DFT results

Formula, Case, Method, Remark, Result
InSb (space group F-43m) doped with 4.5×10²⁰ cm⁻³ Sn occupying 3.12% of the Sb sublattice, "periodically arranged neutral impurities, cell dimensions from r2SCAN+rVV10 for the undoped crystal, no spin-orbit interaction", HSE06 on r²SCAN geometries, not checked against measurements, "E_VBM − E_F (pristine host, rigid bands, equal hole concentration) 0.203 eV; electronic density of states at E_F from the undoped band structure, held rigid with the same number of valence band holes 3.5e+21 per eV per cm³"
InAs (space group F-43m) doped with 5.6×10²⁰ cm⁻³ Sn occupying 3.12% of the As sublattice, "periodically arranged neutral impurities, cell dimensions from r2SCAN+rVV10 for the undoped crystal, no spin-orbit interaction", HSE06 on r²SCAN geometries, not checked against measurements, "E_VBM − E_F (pristine host, rigid bands, equal hole concentration) 0.190 eV; electronic density of states at E_F from the undoped band structure, held rigid with the same number of valence band holes 4.5e+21 per eV per cm³"
AlAs (F-43m) with C on 1.56% of the As sites (3.4×10²⁰ cm⁻³), "periodic array of neutral dopants, at the undoped r2SCAN lattice, no spin-orbit coupling", LAK on r²SCAN geometries, not checked against measurements, distance of E_F below the VB edge 0.086 eV; conduction band minimum relative to the Fermi level 2.238 eV
P-4m2 phase of Si3Ge with gallium substituted for 1.56% of its germanium atoms (1.9×10²⁰ dopants per cm³), "long-range-ordered alloy, regularly spaced neutral dopants, constrained to the pristine r2SCAN cell, no SO coupling", LAK on r²SCAN geometries, not checked against measurements, "E_VBM − E_F (pristine host, rigid bands, equal hole concentration) 0.120 eV; electronic density of states at E_F from the undoped band structure, held rigid with the same number of valence band holes 2.6e+21 per eV per cm³"
AlSb (space group F-43m) doped with 5.4×10²⁰ cm⁻³ Be occupying 3.12% of the Al sublattice, "periodically arranged neutral impurities, cell dimensions from r2SCAN+rVV10 for the undoped crystal, no spin-orbit interaction", TASK on r²SCAN geometries, not checked against measurements, "depth of the Fermi level below the VBM (pristine host, same hole density, compensating jellium) 0.181 eV"
ZnTe (space group F-43m) doped with 5.6×10²⁰ cm⁻³ Li occupying 3.12% of the Zn sublattice, "periodically arranged neutral impurities, cell dimensions from r2SCAN+rVV10 for the undoped crystal, no spin-orbit interaction", r²SCAN, not checked against measurements, distance of E_F below the VB edge 0.154 eV; conduction band minimum relative to the Fermi level 2.042 eV
2H-MoTe2 (space group P63/mmc) with V replacing 2% of the Mo atoms (2.6×10²⁰ cm⁻³), "bulk layered host at its undoped r2SCAN+rVV10 lattice constants, regularly spaced neutral dopants, without spin-orbit effects", r²SCAN on r²SCAN+rVV10 geometries, not checked against measurements, "E_VBM − E_F (pristine host, rigid bands, equal hole concentration) 0.097 eV; electronic density of states at E_F from the undoped band structure, held rigid with the same number of valence band holes 5.3e+21 per eV per cm³"
GaSb (F-43m) with 6.25% of the Ga atoms replaced by Mg (1.1×10²¹ cm⁻³), "periodically arranged neutral impurities, cell dimensions from r2SCAN+rVV10 for the undoped crystal, no spin-orbit interaction", LAK on r²SCAN geometries, not checked against measurements, "depth of the Fermi level below the VBM (pristine host, same hole density, compensating jellium) 0.387 eV"
CdTe (F-43m) with Li on 1.56% of the Cd sites (2.3×10²⁰ cm⁻³), "periodic array of neutral dopants, at the undoped r2SCAN+rVV10 lattice, no spin-orbit coupling", r²SCAN, not checked against measurements, distance of E_F below the VB edge 0.079 eV; conduction band minimum relative to the Fermi level 1.313 eV
GaAlAs2 (P-4m2) with Be on 6.25% of the Al sites (6.8×10²⁰ cm⁻³), "ordered alloy, periodic array of neutral dopants, at the undoped r2SCAN lattice, no spin-orbit coupling", HSE06 on r²SCAN geometries, not checked against measurements, "depth of the Fermi level below the VBM (pristine host, same hole density, compensating jellium) 0.200 eV"
InSb (space group F-43m) doped with 4.5×10²⁰ cm⁻³ Si occupying 3.12% of the Sb sublattice, "periodically arranged neutral impurities, cell dimensions from r2SCAN+rVV10 for the undoped crystal, no spin-orbit interaction", r²SCAN, not checked against measurements, "E_VBM − E_F (pristine host, rigid bands, equal hole concentration) 0.200 eV; electronic density of states at E_F from the undoped band structure, held rigid with the same number of valence band holes 3.6e+21 per eV per cm³"
P-4m2 phase of GaAlAs2 with carbon substituted for 1.56% of its arsenic atoms (3.4×10²⁰ dopants per cm³), "long-range-ordered alloy, regularly spaced neutral dopants, constrained to the pristine r2SCAN cell, no SO coupling", LAK on r²SCAN geometries, not checked against measurements, distance of E_F below the VB edge 0.115 eV; conduction band minimum relative to the Fermi level 1.902 eV
SiGe (space group F-43m) doped with 3.7×10²⁰ cm⁻³ Be occupying 1.56% of the Si sublattice, "long-range-ordered alloy, regularly spaced neutral dopants, constrained to the pristine r2SCAN cell, no SO coupling", LAK on r²SCAN geometries, not checked against measurements, distance of E_F below the VB edge 0.256 eV; conduction band minimum relative to the Fermi level 1.287 eV
AlSb (F-43m) with 6.25% of the Sb atoms replaced by Ge (1.1×10²¹ cm⁻³), "periodically arranged neutral impurities, cell dimensions from r2SCAN+rVV10 for the undoped crystal, no spin-orbit interaction", TASK on r²SCAN geometries, not checked against measurements, "depth of the Fermi level below the VBM (pristine host, same hole density, compensating jellium) 0.283 eV"
"GaAlAs2:Cd (P-4m2, 12.5% of Al sites, [Cd] = 1.4×10²¹ cm⁻³)", "long-range-ordered alloy, regularly spaced neutral dopants, constrained to the pristine r2SCAN cell, no SO coupling", TASK on r²SCAN geometries, not checked against measurements, "depth of the Fermi level below the VBM (pristine host, same hole density, compensating jellium) 0.294 eV"
2H-MoS2 (space group P63/mmc) with V replacing 3.12% of the Mo atoms (5.8×10²⁰ cm⁻³), "bulk layered host at its undoped r2SCAN+rVV10 lattice constants, regularly spaced neutral dopants, without spin-orbit effects", TASK on r²SCAN+rVV10 geometries, not checked against measurements, "E_VBM − E_F (pristine host, rigid bands, equal hole concentration) 0.335 eV; electronic density of states at E_F from the undoped band structure, held rigid with the same number of valence band holes 2.8e+21 per eV per cm³"
ZnSe (space group F-43m) doped with 3.4×10²⁰ cm⁻³ N occupying 1.56% of the Se sublattice, "regularly spaced neutral dopants, constrained to the pristine r2SCAN cell, no SO coupling", TASK on r²SCAN geometries, not checked against measurements, distance of E_F below the VB edge 0.087 eV; conduction band minimum relative to the Fermi level 2.795 eV
ZnTe (space group F-43m) doped with 2.8×10²⁰ cm⁻³ Na occupying 1.56% of the Zn sublattice, "periodically arranged neutral impurities, cell dimensions from r2SCAN+rVV10 for the undoped crystal, no spin-orbit interaction", TASK on r²SCAN geometries, not checked against measurements, "depth of the Fermi level below the VBM (pristine host, same hole density, compensating jellium) 0.104 eV"
ZnSe (space group F-43m) doped with 6.9×10²⁰ cm⁻³ Li occupying 3.12% of the Zn sublattice, "regularly spaced neutral dopants, constrained to the pristine r2SCAN cell, no SO coupling", r²SCAN, not checked against measurements, "E_VBM − E_F (pristine host, rigid bands, equal hole concentration) 0.143 eV; electronic density of states at E_F from the undoped band structure, held rigid with the same number of valence band holes 7.3e+21 per eV per cm³"
SiGe (F-43m) with 6.25% of the Ge atoms replaced by Cd (1.5×10²¹ cm⁻³), "long-range-ordered alloy, regularly spaced neutral dopants, constrained to the pristine r2SCAN cell, no SO coupling", TASK on r²SCAN geometries, not checked against measurements, "E_VBM − E_F (pristine host, rigid bands, equal hole concentration) 0.744 eV; electronic density of states at E_F from the undoped band structure, held rigid with the same number of valence band holes 7e+21 per eV per cm³"
InAs (space group F-43m) doped with 2.8×10²⁰ cm⁻³ Ca occupying 1.56% of the In sublattice, "periodically arranged neutral impurities, cell dimensions from r2SCAN+rVV10 for the undoped crystal, no spin-orbit interaction", LAK on r²SCAN geometries, not checked against measurements, distance of E_F below the VB edge 0.101 eV; conduction band minimum relative to the Fermi level 0.728 eV
GaP (F-43m) with Cd on 3.12% of the Ga sites (7.7×10²⁰ cm⁻³), "periodic array of neutral dopants, at the undoped r2SCAN lattice, no spin-orbit coupling", LAK on r²SCAN geometries, not checked against measurements, distance of E_F below the VB edge 0.185 eV; conduction band minimum relative to the Fermi level 2.356 eV
ZnTe (F-43m) with 6.25% of the Te atoms replaced by Sb (1.1×10²¹ cm⁻³), "periodically arranged neutral impurities, cell dimensions from r2SCAN+rVV10 for the undoped crystal, no spin-orbit interaction", HSE06 on r²SCAN geometries, not checked against measurements, "E_VBM − E_F (pristine host, rigid bands, equal hole concentration) 0.255 eV; electronic density of states at E_F from the undoped band structure, held rigid with the same number of valence band holes 6.8e+21 per eV per cm³"
SiGe (F-43m) with 6.25% of the Si atoms replaced by Zn (1.5×10²¹ cm⁻³), "long-range-ordered alloy, regularly spaced neutral dopants, constrained to the pristine r2SCAN cell, no SO coupling", LAK on r²SCAN geometries, not checked against measurements, "E_VBM − E_F (pristine host, rigid bands, equal hole concentration) 0.660 eV; electronic density of states at E_F from the undoped band structure, held rigid with the same number of valence band holes 7.8e+21 per eV per cm³"
B-doped diamond (Fd-3m) with [B] = 5.5×10²¹ cm⁻³ (3.12 at.% on C sites), "regularly spaced neutral dopants, constrained to the pristine r2SCAN cell, no SO coupling", LAK on r²SCAN geometries, not checked against measurements, "E_VBM − E_F (pristine host, rigid bands, equal hole concentration) 0.835 eV; electronic density of states at E_F from the undoped band structure, held rigid with the same number of valence band holes 1.1e+22 per eV per cm³"